DFT results

At the HSE06 hybrid DFT level, the CdSe (110) surface (P4$_2$/mnm) (7.9-Å-thick slab) shows an E$_{surf}$ of 0.28 J/m².
According to EAM (force field), the (11-20) surface of AgCuAl3 (P-3m1) (8.4 Å film) has an E$_{surf}$ of 0.87 J/m².
According to PET-MAD-S 1.6 (machine-learned potential), the La$_6$AlTe$_2$ (10$\bar{1}$0) surface (P$\bar{6}$2m) (7.5-Å-thick slab) has an E$_{surf}$ of 0.62 J/m².
According to MACE-MPA-0 (machine-learned potential), the Cs$_2$TlVSe$_4$ (100) surface (I$\bar{4}$2m) (8.4-Å-thick slab) has an E$_{surf}$ of 0.16 J/m².
According to PET-MAD-S 1.6 (machine-learned potential), the W$_2$MoN$_3$ (11$\bar{2}$0) surface (P$\bar{6}$m2) (8.5-Å-thick slab) has an E$_{surf}$ of 2.00 J/m².
At the DFT-LDA level, the (100) surface of ScAsTe (P4/nmm) (3.9 Å film) (remark: doubtful: it includes the strain energy of another functional's geometry) shows an E$_{surf}$ of 0.74 J/m².
In experiments on Ga (Cmce), the mean surface energy is 0.77 J/m² (293 K). At the MACE-MPA-0 (machine-learned potential) level, the Ga (110) surface (Cmcm) (7.9-Å-thick slab) shows an E$_{surf}$ of 0.40 J/m².
At the mBEEF level, the Ca$_3$Ni$_2$Ga$_4$ (010) surface (C2/m) (8.6-Å-thick slab) (remark: doubtful: it includes the strain energy of another functional's geometry) shows an E$_{surf}$ of 1.03 J/m².
According to HSE06 hybrid DFT, the (110) surface of Fr2NiCl6 (Fm-3m) (10.9 Å film) has an E$_{surf}$ of 0.10 J/m².
At the r2SCAN meta-GGA level, the Hf$_6$CuZn$_5$ (001) surface (Immm) (6.9-Å-thick slab) shows an E$_{surf}$ of 1.89 J/m².
At the HSEsol level, the Zr$_2$Pt$_2$GaSb (110) surface (I$\bar{4}$2d) (8.8-Å-thick slab) (remark: doubtful: it includes the strain energy of another functional's geometry) shows an E$_{surf}$ of 2.00 J/m².
According to DFT-LDA, the HfAuCuZn (110) surface (F$\bar{4}$3m) (8.9-Å-thick slab) (remark: doubtful: it includes the strain energy of another functional's geometry) has an E$_{surf}$ of 2.24 J/m².
According to DFT (PBEsol), the Sr$_2$SiO$_4$ (110) surface (P2$_1$/m) (7.7-Å-thick slab) has an E$_{surf}$ of 1.07 J/m².
According to MACE-MPA-0 (machine-learned potential), the La$_3$GaO (110) surface (P4/mmm) (8.0-Å-thick slab) has an E$_{surf}$ of 0.68 J/m².
According to DFT (PBEsol), the ScRhPtIn (100) surface (I$\bar{4}$m2) (6.4-Å-thick slab) has an E$_{surf}$ of 1.66 J/m².
At the HSE06 hybrid DFT level, the UGe$_3$ (111) surface (Pm$\bar{3}$m) (4.8-Å-thick slab) (remark: doubtful: it includes the strain energy of another functional's geometry) shows an E$_{surf}$ of 1.28 J/m².
According to HISS+SOC, the CsHO (100) surface (Pnma) (4.4-Å-thick slab) (remark: doubtful: it includes the strain energy of another functional's geometry) has an E$_{surf}$ of 0.14 J/m².
According to DFT (PBEsol), the (100) surface of Rb2AgVSe4 (Fddd) (4.4 Å film) has an E$_{surf}$ of 0.74 J/m².
At the DFT (PBEsol) level, the MgSc$_6$Ir$_5$ (001) surface (Immm) (20.6-Å-thick slab) shows an E$_{surf}$ of 1.89 J/m².
At the vdW-DF2 level, the KPdH (100) surface (Cmcm) (13.6-Å-thick slab) (remark: doubtful: it includes the strain energy of another functional's geometry) shows an E$_{surf}$ of 0.39 J/m².
According to r2SCAN meta-GGA, the IrPt (10$\bar{1}$1) surface (R$\bar{3}$m) (9.5-Å-thick slab) has an E$_{surf}$ of 2.22 J/m².
According to AM05, the Ba$_2$ZnIn (110) surface (Fm$\bar{3}$m) (5.8-Å-thick slab) (remark: doubtful: it includes the strain energy of another functional's geometry) has an E$_{surf}$ of 0.62 J/m².
According to PET-OMAD-S (machine-learned potential), the (110) surface of La2ScAg (P4mm) (15.1 Å film) has an E$_{surf}$ of 0.73 J/m².
According to r2SCAN meta-GGA, the Mg$_2$CdHgSe$_4$ (11$\bar{2}$0) surface (P3m1) (10.7-Å-thick slab) has an E$_{surf}$ of 0.36 J/m².
According to DFT (PBEsol), the (010) surface of YInSe3 (P21/m) (4.1 Å film) has an E$_{surf}$ of 0.36 J/m².
At the r2SCAN meta-GGA level, the Rh$_4$Pt (001) surface (I4/m) (7.6-Å-thick slab) shows an E$_{surf}$ of 2.56 J/m².
According to r2SCAN+rVV10, the Sc$_2$Ag$_2$C (10$\bar{1}$1) surface (R$\bar{3}$m) (11.2-Å-thick slab) (remark: doubtful: the cells may differ in a second way, such as a distortion that only some of them made, so their differences needn't come from the stated change) has an E$_{surf}$ of 1.26 J/m².
At the r2SCAN meta-GGA level, the LaPt$_3$Sb (100) surface (I4mm) (8.3-Å-thick slab) shows an E$_{surf}$ of 1.00 J/m².
At the MACE-MPA-0+D3(BJ) (machine-learned potential) level, the (11-20) surface of CaHgO2 (R-3m) (3.6 Å film) shows an E$_{surf}$ of 0.66 J/m².
At the HSE06 hybrid DFT level, the YScSb (100) surface (P4/nmm) (8.6-Å-thick slab) (remark: doubtful: it includes the strain energy of another functional's geometry) shows an E$_{surf}$ of 1.22 J/m².
According to SevenNet-l3i5 (machine-learned potential), the Ti$_4$SnTe$_8$ (001) surface (F$\bar{4}$3m) (5.6-Å-thick slab) has an E$_{surf}$ of 0.12 J/m².
According to rVV10, the TaNi$_3$ (0001) surface (R$\bar{3}$m) (19.2-Å-thick slab) (remark: doubtful: it includes the strain energy of another functional's geometry) has an E$_{surf}$ of 2.32 J/m².